Calculated properties

At the GAM level, CdNaP (P63/mmc) shows a directionally averaged hole effective mass (harmonic mean) of 0.120 m₀, a modulus of rigidity (Hill average) of 15.69 GPa, an isotropic Young's modulus in the Voigt–Reuss–Hill (VRH) scheme of 39.88 GPa, a C11 of 92.43 GPa and a C12 of 49.47 GPa. At the vdW-DF-cx level, Ta6CN5 (P-31m) (remark: doubtful: it includes the strain energy of another functional's geometry) shows a heat of formation of -1.37 eV/atom. At the PBEsol+DMFT level, V2TiC2 (Immm) shows a largest local d moment surviving at long times in the paramagnet of 0.094 μ_B, a largest equal-time local magnetic moment of any d shell of 1.753 μ_B and a quasiparticle mass renormalization of 1.180. According to MACE-MPA-0+D3(BJ) (machine-learned potential), LiScSe2 (P-3m1) has a lowest zone-center optical phonon frequency (negative if imaginary) of 128.9 cm^-1. According to HSE06, SrCaZr2N4 (P4mm) has a calculated E_g of 2.44 eV. At the r2SCAN+rVV10 level, ordered NiAl0.5Ga0.5 (P4/mmm) shows an electronic density of states near the Fermi level (within about 0.2 eV) of 0.410 states/eV per atom and a ⟨v_F⟩ of 6.898 10⁵ m/s. At the PBEsol level, ScRhAu2 (I4/mmm) shows a directionally averaged resistivity–mean free path product of 24.45 10⁻¹⁶ Ω m², a ρ_0λ within the basal plane of 34.18 10⁻¹⁶ Ω m², a c-axis resistivity scaling figure of merit (ρ_0λ) of 15.59 10⁻¹⁶ Ω m², a ν (Hill average) of 0.319, a polycrystalline longitudinal elastic wave velocity v_l of 4.404 km/s and a shear sound speed (polycrystalline) of 2.272 km/s. At the PBEsol level, In2Sc3LuN6 (P3m1) shows a directionally averaged hole effective mass (harmonic mean) of 0.414 m₀. According to LDA, Ga2Cu2ZrY (P-6m2) has an electronic density of states near the Fermi level (within about 0.2 eV) of 0.808 states/eV per atom. At the r2SCAN level, LaYPd4Al2 (P-6m2) shows a unit-cell edge length a of 4.384 Å, a unit-cell parameter c of 9.482 Å, a ρ_calc of 7.443 g cm⁻³ and a mean NN distance of 2.718 Å. At the r2SCAN level, CaPdAlSi2 (I-4m2) (remark: without LO-TO splitting) shows a highest optical phonon frequency at Γ of 441 cm^-1. At the OFR2 level, Rh2Pt (P-3m1) (at the lattice parameters of PtPd2) shows an electronic density of states near the Fermi level (within about 0.2 eV) of 1.699 states/eV per atom and a ⟨v_F⟩ of 3.758 10⁵ m/s.